{"formula": "Zn3Se2S", "sg": "Imm2", "xc": "PET-OMAD-S+D3(BJ) (machine-learned potential)", "mixing energy relative to ZnSe and ZnS in the F-43m structure [meV atom⁻¹]": 4.384}